Computed values

Pt5 Sc2 Zn1, film, in (100) orientation,, thickness ≈ 8 Å, indices referred to the ordered cell
functional: HSE06
work function: 3.94 eV

InGa2Sb3 (P3m1)
functional: r²SCAN
lattice constant a: 4.437 Å
lattice constant c: 21.82 Å

Ge4 Ni3 Pt1 Si4 (#139)
functional: r²SCAN
density of states within about 0.4 eV of the Fermi level: 0.301 states/eV per atom
energy of mixing from NiSiGe and PtSiGe in the P4/mmm structure: 8.425 meV/atom

FePd4Co2Pt2 (C2/m)
functional: EAM (force field)
volume: 13.6 Å³/atom